Simulation summary

Within HSE06 on r²SCAN geometries, cubic BN (F-43m) containing 2.7×10²¹ cm⁻³ substitutional Be on B sites (3.12% site fraction) (without spin-orbit coupling, periodic arrangement of neutral dopant atoms, undoped bulk r2SCAN cell dimensions) (remark: not checked against measurements) is found to have a shift of the valence band edge on doping (aligned at the host's cores) of 0.219 eV, a spectral weight kept by the valence band edge of 96 %, a share of the valence band edge on Be of 1.8 %, a shift of the conduction band edge on doping (aligned at the host's cores) of 0.113 eV, a spectral weight kept by the conduction band edge of 99 % and a share of the conduction band edge on Be of 1.4 %.